We ran transition-state theory on optB88-vdW//r2SCAN+rVV10 (no better than guessing on published processes) on the initial uptake of trimethylindium with no inhibitor on bare Mo(110) versus amorphous HfO2 with 6.7 OH per nm² (precursor at 10 Pa) (remark: r2SCAN+rVV10 missed its lab check on sticking probabilities; first steps on ideal surfaces, not a film's selectivity; one patch of a glass that a learned potential made; this approach missed its lab check on selectivity; uptake on Mo(110) may be too high) and found that its log10 of the Mo(110)/HfO2 uptake rate ratio at 150 °C is 0.0, its log10 of the Mo(110)/HfO2 uptake rate ratio at 250 °C is 0.0 and its log10 of the Mo(110)/HfO2 uptake rate ratio at 350 °C is 0.2.